Computed values

| Formula | Space group | Case | Theory | Remark | Result |
|---|---|---|---|---|---|
| CuZn₂Y₂ | C2/m, No. 12 | constrained to the La₂Zn₂Cu lattice | vdW-DF-cx+U | - | near-Fermi-level density of states (DOS, window half-width ≈ 0.2 eV) 0.822 states/eV per atom |
| Fe₂SrS₆ | P-31m, No. 162 | - | r2SCAN meta-GGA | - | near-Fermi-level density of states (DOS, window half-width ≈ 0.2 eV) 0.669 states/eV per atom |
| Cu₃Au₅ | P4/mmm, No. 123 | - | DFT-LDA | - | near-Fermi-level density of states (DOS, window half-width ≈ 0.2 eV) 0.273 states/eV per atom |
| Co₄WNb₅ | P4/mmm, No. 123 | - | HSE06 hybrid DFT | - | near-Fermi-level density of states (DOS, window half-width ≈ 0.2 eV) 0.673 states/eV per atom |
| PtMoSi | Cmmm, No. 65 | - | HSE06 hybrid DFT | - | near-Fermi-level density of states (DOS, window half-width ≈ 0.2 eV) 0.335 states/eV per atom |
| ReO₃ | P6/mmm, No. 191 | - | PBEsol+SOC | - | near-Fermi-level density of states (DOS, window half-width ≈ 0.2 eV) 0.203 states/eV per atom; mean Fermi velocity ⟨v_F⟩ 7.067 10⁵ m/s |
| CuNi | P3m1, No. 156 | 2 GPa | WC | - | near-Fermi-level density of states (DOS, window half-width ≈ 0.2 eV) 1.133 states/eV per atom; mean Fermi velocity ⟨v_F⟩ 2.526 10⁵ m/s; spin polarization near E_F -59.24 %; highest spin moment of any atom 0.428 μB |
| Zr2IrPd3Si4 | P-4m2 | on the lattice of Zr2IrNi3Si4 | DFT-LDA | - | near-Fermi-level density of states (DOS, window half-width ≈ 0.2 eV) 0.358 states/eV per atom |
| Sc₄Te₃Se | Cmmm, No. 65 | - | HSE06 hybrid DFT | - | near-Fermi-level density of states (DOS, window half-width ≈ 0.2 eV) 0.417 states/eV per atom |
| Pt₆Cd₂Si | C2/m, No. 12 | - | HISS | doubtful | near-Fermi-level density of states (DOS, window half-width ≈ 0.2 eV) 0.328 states/eV per atom |
| PdPtCoRu | Pmmm, No. 47 | constrained to the FeCoPtPd lattice | r2SCAN-L | - | near-Fermi-level density of states (DOS, window half-width ≈ 0.2 eV) 1.244 states/eV per atom; mean Fermi velocity ⟨v_F⟩ 3.206 10⁵ m/s; spin polarization near E_F -19.54 %; highest spin moment of any atom 1.879 μB |
| Au₄ScCa₃ | P4/mmm, No. 123 | (001) plane strained biaxially by -4.5%, remaining dimensions unchanged | GGA-PBEsol | - | near-Fermi-level density of states (DOS, window half-width ≈ 0.2 eV) 0.629 states/eV per atom; avg. in-plane stress (+ = tension) -8.340 GPa |